r2SCAN gives neutral V_Co (13-fold site) in Co₃Cu₃Al₈ (P-1) (28-atom cell, from the pure elements) a formation energy of 1.09 eV.

PET-OMAD-S (machine-learned potential) predicts that Nb substituting for Mo (next to 2 V and 6 W) in VW5Mo6 (Immm) (1 in 12) has a substitution energy of 0.00 eV.

MACE-MPA-0 (machine-learned potential) predicts that La3Pt3Ge (P-1) (remark: without LO-TO splitting) has a highest zone-center phonon of 188 cm-1.

r2SCAN gives neutral V_Rh in Hf₃Rh₂CuGaAl₂ (Cm) (27-atom cell) a density of states within about 0.4 eV of the Fermi level of 0.330 states/eV per atom.

HSE06 gives neutral V_Nb (site 2 of 2) in YLuNb₂O₈ (P2) (24-atom cell) a computed widest gap near the Fermi level of 1.984 eV, a computed gap between filled and empty levels of 0.498 eV, a net spin moment of the cell of 5 μB and a largest spin moment on one atom of 1.041 μB.

r2SCAN gives Cd_Sn in NiCuSn₄ (P4/mmm) (1 in 16) a density of states within about 0.4 eV of the Fermi level of 0.370 states/eV per atom.

PBEsol predicts that the (010) surface of CuBSSe (Cc) (10.8 Å film) has an electron affinity of 4.07 eV.

HSEsol predicts that a (100)-oriented film of RuRh₈ (about 8 Å thick ({110} on the underlying cubic axes), with Co for the outermost Rh) has a magnetic moment of 1.08 μB/atom.

HSE06+D3 gives a freestanding sheet of Zr₂TiS₃Se₃ (Cm) (1 layer) a mean distance to the nearest neighbour of 2.519 Å, a height between the outermost atoms of 3.241 Å, a lattice constant a of 3.640 Å and a lattice constant b of 18.88 Å.

HSE06 predicts that the (110) surface of PtPdZn₄ (C2/m) (13.4 Å film) has a density of states within about 0.2 eV of the Fermi level of 0.263 states/eV per atom.

r²SCAN+D3(BJ)-ATM predicts that CdAl₄P₄Se (R3m) has a computed widest gap near the Fermi level of 1.839 eV and a computed gap between filled and empty levels of 1.839 eV.

r2SCAN gives neutral V_O (next to 2 Mn and 2 Nb) in Nb₆Mn₃O₁₁ (P-3m1) (40-atom cell) (remark: not the ground state) a net spin moment of the cell of 30 μB and a largest spin moment on one atom of 4.359 μB.

PBEsol predicts that La2Y3PdPt (P-1) has a density of 7.429 g/cm³, a mean distance to the nearest neighbour of 2.900 Å, a lattice constant a of 6.528 Å, a lattice constant b of 7.404 Å, a lattice constant c of 8.626 Å and a mean distance from Pt to its 7 nearest neighbours of 2.930 Å.

HSE06 gives ZnGa₂Se₂S₂ (P-42m) a computed band gap of 2.53 eV.

r2SCAN gives Cl substituting for O (site 2 of 3) in Sr4Fe4O11 (Cmmm) (1 in 22) (remark: not the ground state) a lattice constant a of 7.999 Å, a lattice constant b of 10.98 Å, a lattice constant c of 5.458 Å, a mean distance from the doped site to its 2 nearest neighbours of 2.258 Å and a change in volume per atom of 4.572 %.

PBEsol predicts that La_Sr in SrCuBi (P4/nmm) (1 in 8) has a substitution energy of -0.09 eV.